Computed values

According to DFT (r2SCAN), an added Tl atom in a-Si$_3$N$_4$ (in the +1 charge state, mean over the most stable site of each cell) (remark: a learned potential made the glass; the guest binds to a flaw of the glass in some cells) has a Tl Bader charge of 0.64 e and a total magnetic moment of 0 μ_B.
According to DFT (r2SCAN), Tl substituting for Pd in amorphous Pd$_{78}$Cu$_6$Si$_{16}$ (averaged over sites) (remark: a learned potential made the glass) has a Tl Bader charge of 0.40 e, a Bader volume of Tl of 17.7 Å^3, a Tl magnetic moment of 0.0 μ_B and a minimum interatomic distance to Tl of 2.67 Å.
At the r2SCAN (VASP) level, Tl_Si at the (111) extrinsic stacking fault in silicon in Fd$\bar{3}$m, no. 227 (charge state -1) shows a Bader charge of Tl at the site nearest the fault plane of -0.3 e, a d$_{min}$(Tl–Si) at the site closest to the fault plane of 2.522 Å, a Tl off-site displacement (site nearest the fault plane) of 0.00 Å, a net atomic charge of Tl from Bader analysis, far from the fault of -0.3 e, a shortest Tl–Si bond length far from the fault of 2.525 Å and an off-site shift Δr(Tl) at a site remote from the fault of 0.00 Å.
At the DFT (r2SCAN) level, Tl on Al's site at the prismatic stacking fault on (11-20) in AlN in P63mc (with a shift of 1/2[1-101], charge 0) shows a Bader charge of Tl at the site nearest the fault plane of 1.13 e, a d$_{min}$(Tl–X) at the site nearest the fault plane, X = any neighboring atom of 2.101 Å, a net atomic charge of Tl from Bader analysis, far from the fault of 1.14 e, a shortest bond length of Tl in the bulk-like region away from the fault of 2.159 Å and a relaxation volume at a bulk-like site far from the fault plane of 11.4 Å^3.
According to DFT (r2SCAN), one excess Tl atom in hydrogenated a-SiN at 20 at.% H (+1 charge state, average over supercells) (remark: the glass is a bond-switching model) has a q$_{Bader}$(Tl) at the migration saddle of 0.64 e, a M$_{tot}$ at the migration TS of 0 μ_B, a NN distance of Tl (migration transition state, TS) of 2.24 Å and a strain energy of the glass at the transition state of migration of 1.46 eV.
According to DFT (r2SCAN), an added Tl atom in a-InGaZnO$_4$ (in the +3 charge state, mean over the most stable site of each cell) (remark: a learned potential made the glass) has a Tl Bader charge of 1.58 e and a total magnetic moment of 0 μ_B.